DFT-r2SCAN gives Ag$_2$BiPO$_6$ (space group C2/m, monoclinic) a heat of formation of -1.23 eV/atom.

DFT-r2SCAN gives TiIr2Ni (space group I-4m2) a heat of formation of -0.55 eV/atom.

N12 gives LaIn2BiTe4 (space group P2/m) a heat of formation of -0.55 eV/atom.

revTPSS predicts that Ti$_4$TaC$_5$ (space group I4/m, tetragonal) (remark: doubtful: it includes the strain energy of another functional's geometry) has a heat of formation of -0.99 eV/atom.

DFT-PBEsol predicts that Hf$_6$Ga$_2$C (space group P4/mmm, tetragonal) has a heat of formation of -0.42 eV/atom.

DFT-PBEsol gives Cu4SiGeS6 (space group P1) a heat of formation of -0.43 eV/atom.

optB86b-vdW gives Pt$_2$CoPdNi$_4$Si$_4$ (space group Amm2, orthorhombic) (remark: doubtful: it includes the strain energy of another functional's geometry) a heat of formation of -0.59 eV/atom.

MACE-MPA-0 (machine-learned potential) gives Sc$_3$Ta$_2$N$_5$O$_2$ (space group I4/mmm, tetragonal) a heat of formation of -1.68 eV/atom.

DFT-r2SCAN predicts that Hf$_4$AuHgC$_2$ (space group P-6m2, hexagonal) has a heat of formation of -0.80 eV/atom.

SevenNet-l3i5 (machine-learned potential) predicts that ordered Mn$_2$Ga$_{0.5}$Al$_{0.5}$ (space group Cmmm, orthorhombic) (remark: doubtful: it relaxed to a cell whose proportions differ from the given one's by over 8%) has a heat of formation of -0.17 eV/atom.

PET-OMat-S (machine-learned potential) gives CoAu5 (space group C2/m) a heat of formation of 0.11 eV/atom.

DFT-PBEsol predicts that SrRuCuZn (space group R3m, rhombohedral) has a heat of formation of 0.09 eV/atom.